First-principles data

Crystal & System & Functional & Remark & log10 of the prefactor of the reaction from the adsorbed state in s⁻¹ at 400 °C & log10(k/s⁻¹) from the adsorbed state at 400 °C \\
\hline
clean (110) facet of W & reaction MoCl5 → MoCl4* + Cl* at a full inhibitor layer of C6H6 (bound by C6H6 → C6H5* + ½ H2; 2.7 per nm²), 1.48 nm² supercell, gas pressure 10 Pa & transition-state theory on r2SCAN+rVV10 & not checked against measurements; each molecule is taken to wait as the bound ion; from a constrained structure, not a true saddle; the adsorbed precursor is ionized, so this holds only at about one per cell; the inhibitors move aside, over an unknown barrier; the rate leaves out the wait in a deeper state, so may be far too fast; the top may be a constrained point on the way into the layer; the top may be too high; with estimated vibrations & 11.8 & 4.6 \\